Simulation summary

- α-tungsten disilicide, (001) facet, 11.7 Å thin film: DFT (PBEsol) surface energy γ 2.81 J/m²